r²SCAN+rVV10 shifted to the HSE06 gap run on AsTeY [Pnma] finished: zero-frequency electronic refractive index = 4.14, high-frequency dielectric constant ε∞ = 17.2, 589 nm refractive index = 4.43, static electronic birefringence = 0.605, 589 nm birefringence = 1.107, threshold energy for direct absorption of 1 per micrometer = 0.63 eV